Computed values

compound; symmetry; case; theory; result
W; Im-3m; rhodium diffusion via vacancies, occupying the W lattice site, associated with a missing W atom; DFT-r2SCAN; "QTAIM (Bader) net atomic charge of Rh at the saddle point -0.91 e; local magnetic moment on Rh in the transition state 0 μ_B; relaxation volume at the saddle point -6.7 Å^3; shortest Rh-W interatomic distance at the saddle point 2.63 Å"
RuSi; Pm-3m; rhodium interstitial; DFT-r2SCAN; "Bader charge on Rh -1.29 e; μ(Rh) 0 μ_B; relaxation volume 27.7 Å^3; shortest Rh-Si interatomic distance 2.14 Å; shortest Rh-Ru interatomic distance 2.22 Å"